PET-OMAD-S (machine-learned potential) predicts that a sheet of Sn4TeSSe2 (remark: doubtful: the cell and its end members may not have kept one structure) has an alloy formation energy referenced to the corresponding Sn2SSe and Sn2TeSe sheets of 16.60 meV per atom.